Computed values

[PBE] half-Heusler YPdBi (F-43m), +3% uniaxial strain along [110]: softest optical mode frequency at q = 0 (negative if unstable) = 113.1 cm^-1
[MACE-MPA-0+D3(BJ) (machine-learned potential)] O3Sn2Zn (P4/nmm): softest optical mode frequency at q = 0 (negative if unstable) = -56.98 cm^-1
[SevenNet-0 (machine-learned potential)] Bi2Br2MnV (Pm) (remark: not the ground state): softest optical mode frequency at q = 0 (negative if unstable) = 26.75 cm^-1
[optB88-vdW] In2NP (P3m1): softest optical mode frequency at q = 0 (negative if unstable) = 59.83 cm^-1
[PBE] wurtzite GaN (P63mc): softest optical mode frequency at q = 0 (negative if unstable) = 133.4 cm^-1
[SevenNet-l3i5 (machine-learned potential)] NaNbO6Sc2 (P4mm): softest optical mode frequency at q = 0 (negative if unstable) = -104.2 cm^-1
[GFN1-xTB (tight binding)] TiS2 (P-3m1), -3% biaxial strain in the (0001) plane (remark: doubtful: it relaxed to a cell whose proportions differ from the given one's by over 8%): softest optical mode frequency at q = 0 (negative if unstable) = 236.6 cm^-1
[GFN1-xTB (tight binding)] AlB7N6P2 (Pm): softest optical mode frequency at q = 0 (negative if unstable) = -39.43 cm^-1
[MACE-MPA-0 (machine-learned potential)] Ti2Si3C3Sn2 (R3m): softest optical mode frequency at q = 0 (negative if unstable) = -65.28 cm^-1
[PET-MAD-S 1.6+D3(BJ) (machine-learned potential)] cubic perovskite potassium niobate, under biaxial strain of +3% in the (001) plane, other dimensions fixed: softest optical mode frequency at q = 0 (negative if unstable) = -311.5 cm^-1
[PBEsol] HfAu2 (I4/mmm), at 4 GPa: softest optical mode frequency at q = 0 (negative if unstable) = 105.7 cm^-1
[LDA] fluorite-type cobalt disilicide, (001) in-plane biaxial strain of -1%: softest optical mode frequency at q = 0 (negative if unstable) = 336.3 cm^-1
[PET-OMat-S (machine-learned potential)] O4TaW (I41md) (remark: doubtful: it relaxed to a cell whose proportions differ from the given one's by over 8%): softest optical mode frequency at q = 0 (negative if unstable) = 89.03 cm^-1
[PBE] L10 NiFe (P4/mmm), +1% biaxial strain in the (001) plane: softest optical mode frequency at q = 0 (negative if unstable) = 201.5 cm^-1
[MACE-MPA-0 (machine-learned potential)] S6Se2Sn3Ti (Cm): softest optical mode frequency at q = 0 (negative if unstable) = 46.86 cm^-1
[PET-MAD-S 1.6 (machine-learned potential)] Na2TiWO6 (P4/mmm): softest optical mode frequency at q = 0 (negative if unstable) = -172.8 cm^-1